First-principles data

Within ωB97M-V//r2SCAN+rVV10, the reaction O-H* + HfBr4 → O-HfBr3* + HBr (first ligand exchange) on hydroxylated m-HfO2(-111), OH_t = 2.3 nm⁻² and OH_br = 2.3 nm⁻² (t = terminal, br = bridging) (1.31 nm² cell) (remark: r2SCAN+rVV10 missed its lab check on barriers; a lower path may exist; other bonds change too) is found to have an activation barrier (from the adsorbed state) of 0.90 eV, a transition-state energy (relative to the separated reactants) of -2.17 eV, a reverse barrier (from an intermediate) of 1.19 eV and an overall barrier (largest rise from any state to a later one, desorption included) of 1.27 eV. Within r2SCAN+rVV10, the reaction N-H* + Hf(NO3)4 → N-Hf(NO3)3* + HNO3 on NH2/NH-terminated amorphous Si3N4 (4.3 NH2/nm², 4.3 NH/nm²) (1.16 nm² cell) (remark: this method missed its lab check on barriers; crowded by its periodic images; its edge-sharing tetrahedra may be unusually reactive; one patch of a glass that a learned potential made; the slab has a lower form) is found to have an activation barrier (from the adsorbed state) of 1.11 eV and a transition-state energy (relative to the separated reactants) of -0.78 eV. Within r2SCAN+rVV10, the reaction Si2H6(g) → SiH3* + SiH3* (dissociative adsorption; the two halves go to facing atoms of two dimer rows) at whichever two nearby dimer atoms give the lowest path (bare Si and bare Si) on clean Si(001)-(2×1) surface, ε_xx = ε_yy = −3.0% (2.22 nm² cell) (remark: this method missed its lab check on barriers; a state with two lone dangling bonds may have a lower, spin-polarized form) is found to have an activation barrier (from the adsorbed state) of 0.54 eV, a transition-state energy (relative to the separated reactants) of -0.08 eV, a reverse barrier of 1.99 eV and an overall barrier (largest rise from any state to a later one) of 0.54 eV. Within ωB97M-V//r2SCAN+rVV10, the reaction Si2H6(g) + H* → SiH3* + SiH4(g) (exchange with a surface group; the molecule's Si atom gives one of its own H atoms to the leaving group, and takes the surface's) at a surface Si atom on H-covered Si0.75Ge0.25(001)-2×1, strained to the lattice of Si (−1.0%) (2.36 nm² cell) (remark: not checked against measurements; one random arrangement of the alloy) is found to have an activation barrier (from the adsorbed state) of 1.94 eV, a transition-state energy (relative to the separated reactants) of 1.44 eV, a reverse barrier (from the adsorbed products) of 1.98 eV and an overall barrier (largest rise from any state to a later one, desorption included) of 1.94 eV. Within rev-vdW-DF2//r2SCAN+rVV10, the reaction GaMe3 → C3H8Ga* + H* (by C-H scission; GaMe3 = trimethylgallium) on bare Mo(110) slab (1.12 nm² cell) (remark: r2SCAN+rVV10 missed its lab check on barriers; a lower, reacted state exists) is found to have an activation barrier (from the adsorbed state) of 0.46 eV. The reaction C2H5O* → C2H4 + O* + H* at a full inhibitor layer of ethanol (bound by EtOH + OH* → C2H5O* + H2O; 4.7 per nm²) on non-crystalline Ta2O5 with 4.7 surface OH groups per square nanometer (1.27 nm² cell) was studied in HSE06-D3(BJ)//r2SCAN+rVV10 (remark: r2SCAN+rVV10 missed its lab check on layers' densities and losses; one patch of a glass that a learned potential made; the slab has a lower form), where its activation barrier equals 2.24 eV, its reaction energy (to the adsorbed products) equals 1.46 eV, its reaction energy (to the separated products) equals 1.88 eV and its desorption energy of the gaseous product equals 0.42 eV. Within ωB97M-V//r2SCAN+rVV10, the reaction O-H* + GaCl3 → O-GaCl2* + HCl on non-crystalline SiO2 with 4.1 surface OH groups per square nanometer (1.45 nm² cell) (remark: r2SCAN+rVV10 missed its lab check on barriers; one patch of a glass that a learned potential made; the adsorbed and transition states count from slightly different forms of the surface; the reference surface relaxed to a lower form; the slab has a lower form) is found to have an activation barrier (from the adsorbed state) of 0.94 eV. The etch step (*NH)(*O)SiF2 + HCl(g) → (*O)SiClF2···*NH2 (HCl adding across the Si-N back bond; once the site has reacted with 1 HF) on a-Si2N2O with coverages of 1.7 nm⁻² for NH2, 3.4 nm⁻² for OH and 3.4 nm⁻² for NH (at the Si that starts bonded to F at 1.58, F at 1.60, O at 1.62 and N at 1.68 Å, 1.18 nm² cell) was studied in RPBE//r2SCAN+rVV10 (remark: r2SCAN+rVV10 missed its lab check on barriers; a higher saddle may lie on the way; a lower path may exist; its edge-sharing tetrahedra may be unusually reactive; one patch of a glass that a learned potential made; one site of one small amorphous model; other bonds change too; the saddle covers only a later part of the step; the surface is metastable, as it has a lower form), where its activation barrier (from the start of the path) equals 0.71 eV and its transition-state energy (relative to the separated reactants) equals 0.42 eV.